Calculated properties

1. SrCaAlNbO₆ (F-43m, cubic): r²SCAN+D3(BJ)-ATM theoretical band gap 3.51 eV